First-principles data

Within r2SCAN+D3(BJ), the (11-20) surface plane of Nb3CN2 (space group P-6m2, #187) (6.0 Å film) (remark: doubtful: it includes the strain energy of another functional's geometry) is found to have a surface energy of 3.4 J/m2.